{"compound": "Ba2RuO6B", "space_group": "R-3m", "method": "DFT-r2SCAN", "ρ [g/cc]": 5.92, "atomization energy per atom [eV atom⁻¹]": 5.72}
{"compound": "double perovskite BiEuBa2O6", "space_group": "C2/m", "method": "DFT-r2SCAN", "ρ [g/cc]": 7.46, "ΔE vs. competing phases [meV/atom]": -93, "atomization energy per atom [eV atom⁻¹]": 5.03}
{"compound": "Na2Te", "space_group": "Fm-3m", "method": "r2SCAN+rVV10", "ρ [g/cc]": 3.05, "ΔE vs. competing phases [meV/atom]": -200, "atomization energy per atom [eV atom⁻¹]": 2.70, "measured": "density = 2.93 g/cm³ (fluorite, X-ray), cohesive energy = 2.52 eV per atom (heats of formation)"}
{"compound": "Ba2Pb(OH)6", "space_group": "R-3", "method": "r2SCAN+rVV10", "ρ [g/cc]": 5.36, "ΔE vs. competing phases [meV/atom]": 30, "atomization energy per atom [eV atom⁻¹]": 4.26}
{"compound": "UNiRuSi2", "space_group": "P4/nmm", "method": "DFT-r2SCAN", "ρ [g/cc]": 9.54, "atomization energy per atom [eV atom⁻¹]": 5.89, "DOS at E_F [per eV per atom]": 0.568}
{"compound": "LiMnO2", "space_group": "P1", "method": "DFT-r2SCAN", "ρ [g/cc]": 4.36, "ΔE vs. competing phases [meV/atom]": 33, "atomization energy per atom [eV atom⁻¹]": 4.78, "measured": "LiMnO2 (orthorhombic, Pmmn): density = 4.2 g/cm³"}
{"compound": "Fe2Li5Si2O9", "space_group": "C2/m", "method": "r2SCAN+U", "ρ [g/cc]": 4.05}
{"compound": "β-HgS", "space_group": "F-43m", "method": "DFT-PBE", "ρ [g/cc]": 7.19, "ΔE vs. competing phases [meV/atom]": 6, "atomization energy per atom [eV atom⁻¹]": 1.77, "DOS at E_F [per eV per atom]": 0.01, "measured": "density = 7730 kg/m³, or 7.73 g/cm³ (β, 298 K), cohesive energy = 95 kcal/mol (four-coordinate structure)"}
{"compound": "Mo3NbO8", "space_group": "P1", "method": "DFT-r2SCAN", "ρ [g/cc]": 6.29, "ΔE vs. competing phases [meV/atom]": 28, "atomization energy per atom [eV atom⁻¹]": 6.10, "DOS at E_F [per eV per atom]": 0.22}
{"compound": "MnKP", "space_group": "P4/nmm", "method": "r2SCAN+rVV10", "ρ [g/cc]": 3.11, "ΔE vs. competing phases [meV/atom]": -137, "atomization energy per atom [eV atom⁻¹]": 3.34}
{"compound": "Ta6ZrB4C5", "space_group": "R-3m", "method": "DFT-r2SCAN", "ρ [g/cc]": 12.58, "ΔE vs. competing phases [meV/atom]": 7, "atomization energy per atom [eV atom⁻¹]": 8.03, "DOS at E_F [per eV per atom]": 0.24}
{"compound": "Cr2BaF7", "space_group": "Cc", "method": "DFT-r2SCAN", "ρ [g/cc]": 4.56, "atomization energy per atom [eV atom⁻¹]": 4.86}
{"compound": "NaCuSnTe2", "space_group": "P4/nmm", "method": "r2SCAN+rVV10", "ρ [g/cc]": 5.81, "ΔE vs. competing phases [meV/atom]": 45, "atomization energy per atom [eV atom⁻¹]": 3.18}
{"compound": "CuBiSCl2", "space_group": "Cmcm", "method": "DFT-PBE", "ρ [g/cc]": 5.49, "ΔE vs. competing phases [meV/atom]": 63, "atomization energy per atom [eV atom⁻¹]": 3.00}
{"compound": "Be2IrNi", "space_group": "Fm-3m", "method": "DFT-r2SCAN", "ρ [g/cc]": 11.42, "ΔE vs. competing phases [meV/atom]": -72, "atomization energy per atom [eV atom⁻¹]": 5.44, "DOS at E_F [per eV per atom]": 0.24}
{"compound": "YGe2", "space_group": "P6/mmm", "method": "DFT-PBE", "ρ [g/cc]": 5.90, "atomization energy per atom [eV atom⁻¹]": 4.39, "DOS at E_F [per eV per atom]": 0.48}